{"compound": "tetragonal HgCu2CaSr4", "space_group": "I4/mcm", "method": "r2SCAN meta-GGA", "magnetic moment [μB/atom]": 0.00}
{"compound": "IrTeCl", "space_group": "Pmmn", "method": "r2SCAN+D4", "magnetic moment [μB/atom]": 0.00}
{"compound": "ScZr3Cl4", "space_group": "R-3m", "method": "r2SCAN+D4", "magnetic moment [μB/atom]": 0.00}
{"compound": "Ba2ZrGeO6", "space_group": "R-3m", "method": "r2SCAN meta-GGA", "magnetic moment [μB/atom]": 0.00}
{"compound": "rhombohedral BiPb3Rb3", "space_group": "R3c", "method": "r2SCAN meta-GGA", "magnetic moment [μB/atom]": 0.00}
{"compound": "orthorhombic VTa2CAs", "space_group": "Cmcm", "method": "DFT (PBE)", "magnetic moment [μB/atom]": 0.00}
{"compound": "rhombohedral AgYS2", "space_group": "R-3m", "method": "DFT (PBEsol)", "magnetic moment [μB/atom]": 0.00}
{"compound": "orthorhombic NiTcP", "space_group": "Pnma", "method": "r2SCAN meta-GGA", "magnetic moment [μB/atom]": 0.00}
{"compound": "rhombohedral Cu3K2PSe", "space_group": "R3m", "method": "HSE06 hybrid DFT", "magnetic moment [μB/atom]": 0.00}
{"compound": "RbHg3Te", "space_group": "P-6m2", "method": "r2SCAN meta-GGA", "magnetic moment [μB/atom]": 0.00}
{"compound": "CsTl4F5", "space_group": "C2/m", "method": "r2SCAN meta-GGA", "magnetic moment [μB/atom]": 0.00}
{"compound": "D03 Mg3Y", "space_group": "Fm-3m", "method": "DFT (PBEsol)", "magnetic moment [μB/atom]": 0.00}
{"compound": "LaZnSbO", "space_group": "P4/nmm", "method": "r2SCAN meta-GGA", "magnetic moment [μB/atom]": 0.00}
{"compound": "Li3Ni2Ga3", "space_group": "I-42d", "method": "DFT (PBE)", "magnetic moment [μB/atom]": 0.00}
{"compound": "monoclinic LuRaCsCl6", "space_group": "Pc", "method": "DFT (PBE)", "magnetic moment [μB/atom]": 0.00}
{"compound": "P2-CoNaO2", "method": "r2SCAN+U", "magnetic moment [μB/atom]": 0.00}
{"compound": "monoclinic NiLiF4", "space_group": "P21/c", "method": "r2SCAN meta-GGA", "remark": "the magnetic order is undecided", "magnetic moment [μB/atom]": 0.17}
{"compound": "rhombohedral Cu2NaP", "space_group": "R-3m", "method": "HSE06 hybrid DFT", "magnetic moment [μB/atom]": 0.00}
{"compound": "La2YMn3P3O3", "space_group": "P4/nmm", "method": "r2SCAN meta-GGA", "magnetic moment [μB/atom]": 0.00}
{"compound": "sulvanite Cu3NbSe4", "space_group": "P-43m", "method": "r2SCAN+rVV10", "magnetic moment [μB/atom]": 0.00}
{"compound": "Sc2Pt5In4", "space_group": "P-3m1", "method": "r2SCAN meta-GGA", "magnetic moment [μB/atom]": 0.00}
{"compound": "tetragonal BeIr2USi", "space_group": "P4/nmm", "method": "r2SCAN meta-GGA", "magnetic moment [μB/atom]": 0.00}
{"compound": "trigonal In2Pd3Tm", "space_group": "P-3m1", "method": "DFT (PBE)", "remark": "4f moments left out", "magnetic moment [μB/atom]": 0.00}
{"compound": "monoclinic TiAlCdGdO6", "space_group": "P21", "method": "r2SCAN+U", "magnetic moment [μB/atom]": 0.00}
{"compound": "trigonal CuBiF6", "space_group": "P-31c", "method": "r2SCAN meta-GGA", "magnetic moment [μB/atom]": 0.00}
{"compound": "CsKZnTe2", "space_group": "I4mm", "method": "r2SCAN meta-GGA", "magnetic moment [μB/atom]": 0.00}
{"compound": "orthorhombic RhTeCl", "space_group": "Pmmn", "method": "r2SCAN+D4", "magnetic moment [μB/atom]": 0.00}
{"compound": "tetragonal SnCoCu2Se4", "space_group": "I-42m", "method": "r2SCAN+rVV10", "magnetic moment [μB/atom]": 0.00}
{"compound": "orthorhombic PbHgK2", "space_group": "Cmcm", "method": "r2SCAN meta-GGA", "magnetic moment [μB/atom]": 0.00}
{"compound": "U2Ni2In", "space_group": "P4/mbm", "method": "r2SCAN meta-GGA", "magnetic moment [μB/atom]": 0.00}
{"compound": "rhombohedral As", "space_group": "R-3m", "method": "r2SCAN meta-GGA", "magnetic moment [μB/atom]": 0.00}
{"compound": "Ca3LaSb3", "space_group": "R3c", "method": "DFT (PBEsol)", "magnetic moment [μB/atom]": 0.00}